Calculated properties

Crystal & Space group & experiment & Theory & Remark & Theoretical band gap [eV] \\
\hline
AgPbScF6 & P-31c & - & r2SCAN & - & 3.71 \\
TiCr$_{5}$ & Cmmm, no. 65 & - & HSE06 & - & 0.00 \\
CaS & P6$_{3}$/mmc, no. 194 & CaS (Fm-3m): band gap 4.4 eV & HSE06 & - & 3.67 \\
C6H12MnO14P2 & P-1 & - & r²SCAN+U+rVV10 & - & 2.67 \\
melilite-type Dy$_{2}$Be$_{2}$GeO$_{7}$ & - & - & GW (G0W0 from r²SCAN) & 4f levels left out & 7.31 \\
AgW$_{2}$O$_{2}$Br$_{6}$ & Cm, no. 8 & - & HSE06 & - & 0.00 \\
VW$_{3}$Se$_{8}$ & P-6m2, no. 187 & - & HSE06 & - & 0.16 \\
AuGeAs & C2, no. 5 & - & HSE06 & - & 0.45 \\
Ag$_{2}$CdSiSe$_{3}$S & Cm, no. 8 & - & GW (G0W0 from r²SCAN) & - & 1.66 \\
C$_{12}$H$_{12}$FN$_{5}$O$_{3}$ & P-1, no. 2 & - & HSE06 & - & 4.47 \\
Ag$_{3}$GeTe$_{4}$ & I-42m, no. 121 & - & r²SCAN+rVV10 & - & 0.00 \\
La$_{2}$PtSn$_{2}$ & C2/m, no. 12 & - & HSE06 & - & 0.00 \\
CuAsTeSe & R3m, no. 160 & - & HSE06 & - & 0.61 \\
Cs2CeCl4F2 & C2/m & - & HSE06 & - & 3.41 \\
La$_{4}$PdO$_{7}$ & C2/m, no. 12 & - & HSE06 & - & 2.19 \\
CuMgPdF6 & P42nm & - & HSE06 & - & 3.42 \\
CuIrF$_{6}$ & C2/c, no. 15 & - & r2SCAN & - & 0.24 \\
Tl$_{3}$ICl$_{2}$ & Immm, no. 71 & - & HSE06 & - & 2.57 \\
Rb$_{3}$K$_{4}$O$_{2}$I$_{3}$ & Immm, no. 71 & - & HSE06 & - & 2.09 \\
Tl$_{2}$MgSn$_{2}$S$_{6}$ & C2/m, no. 12 & - & r²SCAN+rVV10 & - & 1.09 \\
cubic Fr2AgGaF6 & Fm-3m & - & HSE06 & - & 4.79 \\
CsSr2IO6 & R3 & - & HSE06 & - & 4.29 \\
CoNi$_{2}$Pd$_{6}$ & Fmmm, no. 69 & - & r2SCAN & - & 0.00 \\
PbTe & P6$_{3}$/mmc, no. 194 & PbTe (face-centred cubic): band gap 0.29 eV & HSE06 & - & 0.41 \\